Task: estimate the r2SCAN result for MgSeO3·3H2O [P213].
Answer: cell volume per atom 9.6 Å³ per atom

Q: What does r2SCAN give for BaIrIn6 [P4/mmm]?
A: The enthalpy of formation is -0.41 eV atom⁻¹.

Q: What does r2SCAN give for La12GaSn2VO24 [R-3]?
A: The net spin moment is 0.00 Bohr magnetons per atom.

Task: estimate the r2SCAN+rVV10 result for In4SnBi2Te [P4mm].
Answer: compression modulus 36 GPa

Task: estimate the r2SCAN+rVV10 result for the (001) surface of Cs4(NH2)2S [P4/mbm] (remark: perhaps lowered by a distortion).
Answer: surface energy γ 0.06 J m-2

Q: What does r2SCAN+U give for the (20-1) surface of GeMo2O5 [C2/c]?
A: The surface energy γ is 1.28 J m-2.

Q: What does r2SCAN give for LuZr2N [P-3m1]?
A: The enthalpy of formation is -0.97 eV atom⁻¹.

Task: estimate the r2SCAN result for Mn4Rh3Te4 [I-42m].
Answer: shear modulus 29 GPa and elastic modulus (E) 79 GPa

Task: estimate the r2SCAN result for the (010) surface of Cu6Au3Ge [P21/m].
Answer: electron work function 4.87 eV

Q: What does r2SCAN give for TlLaO3 [P63cm]?
A: The net spin moment is 0.00 Bohr magnetons per atom.

Task: estimate the r2SCAN+rVV10 result for Li2CdCl4 [Fd-3m].
Answer: density 3.00 g/cm3, ΔE vs. competing phases 34 meV per atom and cohesive energy of the solid 3.20 eV atom⁻¹

Q: What does r2SCAN+rVV10 give for the (100) surface of elpasolite Cs2NaBiBr6?
A: The surface energy γ is 0.27 J m-2.